With PBE0-D3(BJ), we obtain for the gas-phase reaction MoF(OH)4 → MoF(OH)3 + OH (remark: not checked against measurements) a bond dissociation enthalpy at 298 K of 330.8 kJ mol⁻¹ and an entropy of reaction at 298 K and 1 bar of 160 J/(mol K).
With ωB97M-V//PBE0-D3(BJ), we obtain for the gas-phase reaction Ru(CO)4(OH2) → Ru(CO)3(OH2) + CO (remark: this method missed its lab check) a bond dissociation enthalpy at 298 K of 98.0 kJ mol⁻¹, a Gibbs free energy of reaction at 298 K and 1 bar of 54 kJ mol⁻¹, a Gibbs free energy of reaction at 500 K and 1 bar of 23 kJ mol⁻¹ and a Gibbs free energy of reaction at 700 K and 1 bar of -8 kJ mol⁻¹.
Calculations on the gas-phase reaction Ta(NMe2)3 → Ta(NMe2)2 + NMe2 with ωB97M(2)//PBE0-D3(BJ) (remark: not checked against measurements) yield a bond dissociation enthalpy at 298 K of 370.6 kJ mol⁻¹.
Calculations on the gas-phase reaction PMe2(NCO) → PMe2 + NCO with r²SCAN-D4//PBE0-D3(BJ) (remark: not checked against measurements) yield a bond dissociation enthalpy at 298 K of 360.6 kJ mol⁻¹.
With r²SCAN-D4//PBE0-D3(BJ), we obtain for the gas-phase reaction TiCl3(OtBu) → TiCl2(OtBu) + Cl a bond dissociation enthalpy at 298 K of 420.5 kJ mol⁻¹.
Calculations on the gas-phase reaction HfF3 → HfF2 + F with ωB97M-V//PBE0-D3(BJ) (remark: not checked against measurements) yield a bond dissociation enthalpy at 298 K of 638.0 kJ mol⁻¹, a Gibbs free energy of reaction at 298 K and 1 bar of 600 kJ mol⁻¹, a Gibbs free energy of reaction at 500 K and 1 bar of 573 kJ mol⁻¹ and a Gibbs free energy of reaction at 700 K and 1 bar of 546 kJ mol⁻¹.
With CCSD(T)//PBE0-D3(BJ), we obtain for the gas-phase reaction SnH3(nPr) → SnH3 + nPr a bond dissociation enthalpy at 298 K of 275.6 kJ mol⁻¹.
Calculations on the gas-phase reaction Mo(iBu)F5 → MoF5 + iBu with CCSD(T)//PBE0-D3(BJ) yield a bond dissociation enthalpy at 298 K of 122.6 kJ mol⁻¹.